Computed values

At the PBE+D3(BJ) level, Al4SbAs3 (space group P-43m) shows a V/N of 24.6 Å^3/atom.